Computed values

| formula | symmetry | system | theory | remark | result |
|---|---|---|---|---|---|
| tungsten oxide (WO3) | P21/c | Ni interstitial (Ni_{i}) | HSE | - | minimum Ni–O interatomic distance in charge state +3 1.74 Å; minimum Ni–O interatomic distance in charge state +2 2.06 Å; minimum Ni–O interatomic distance in charge state 0 2.04 Å |
| inverse spinel Zn2SnO4 | P4122 | Ni incorporated on the Sn sublattice (Ni_{Sn}) | DD-RSH-CAM | - | minimum Ni–O interatomic distance in charge state +2 1.90 Å; off-centre displacement of the Ni atom at charge +2 0.30 Å; minimum Ni–O interatomic distance in charge state +1 1.95 Å; off-centre displacement of the Ni atom at charge +1 0.15 Å; minimum Ni–O interatomic distance in charge state 0 2.07 Å; off-centre displacement of the Ni atom at charge 0 0.10 Å |
| tetragonal PbTiO3 | P4mm | Ni on Ti's site | DD-RSH-CAM | this charge state isn't settled | minimum Ni–O interatomic distance in charge state -2 1.99 Å; off-centre displacement of the Ni atom at charge -2 0.04 Å; minimum Ni–O interatomic distance in charge state -3 2.00 Å; off-centre displacement of the Ni atom at charge -3 0.06 Å |